compound & space group & method & result \\
\hline
ScNi2Rh & P4/mmm & DFT (r2SCAN) & perceptual lightness L* 79; a* coordinate in CIELAB color space 0.00; b* -4; colour coordinate C* (CIELAB) 4 \\
Mg2Au3In & P4/mmm & DFT (r2SCAN) & elastic constant C11 95.6 GPa; elastic constant C12 79.1 GPa; elastic constant C13 82.7 GPa; elastic constant C33 100 GPa; elastic constant C44 10.1 GPa; elastic constant C66 31.1 GPa \\
double perovskite Sr2FeIrO6 & P21/c & r²SCAN+U & D(EF) with spin-orbit interaction 0.25 per eV per atom \\
SrYMg6 & Amm2 & DFT (r2SCAN) & volume-normalized absorption cross section of a small nanosphere in water (400–700 nm) 25 μm²/μm³; volume-normalized absorption cross section of a small nanosphere in water (700–1350 nm) 4.4 μm²/μm³ \\
Zn3Ga2Cr12Se24 & I-4m2 & DFT (r2SCAN) & ab-plane effective electron mass 0.23 m0; effective electron mass in the c direction 0.24 m0 \\
Ti2TeS2 & P21/m & hybrid DFT (HSE06) & calculated VBM–CBM gap 0.3 eV \\
Na2ZrSeS2 & C2/m & r²SCAN shifted to the HSE06 gap & principal index of refraction at λ = 589 nm with vibration direction 7° from c 2.53; refractive index nearly perpendicular to (100) at a wavelength of 589 nm 2.76; real part of the refractive index for E ∥ b at 589 nm 2.76 \\
Na3CrZr2S6 & C2/m & DFT (r2SCAN) & mean Bader effective charge QB of Na 0.86 e; mean Bader effective charge QB of Cr 1.27 e; mean Bader effective charge QB of Zr 2.09 e; mean Bader effective charge QB of S -1.34 e \\
MgIr2Si2 & P4/nmm & DFT (r2SCAN) & unscreened Drude plasma frequency ħω_p 4.54 eV; smallest principal Drude plasma energy ħω_p 3.14 eV; lowest plasmon energy 22.18 eV; Q_LSP (−ε′/ε″) at 633 nm 0.14; solar absorptance at zero transmittance 41 %; VLT (10 nm film) 22 % \\
C7H9CoNO7 & P-1 & r²SCAN+U+rVV10 & mean Bader basin volume V_Bader of N 12.1 Å³; mean Bader basin volume V_Bader of H 3.0 Å³; mean Bader basin volume V_Bader of Co 9.4 Å³; mean Bader basin volume V_Bader of C 7.9 Å³; mean Bader basin volume V_Bader of O 16.2 Å³ \\
BaIn2Te2S2 & Cccm & hybrid DFT (HSE06) & calculated minimum vertical gap between the valence and conduction bands 2.73 eV; calculated band gap including spin-orbit coupling 2.40 eV; calculated minimum direct band gap with spin-orbit coupling 2.66 eV \\
C22H15Cl2O6P & P1 & r²SCAN+rVV10 & heat of formation -0.3 eV atom⁻¹ \\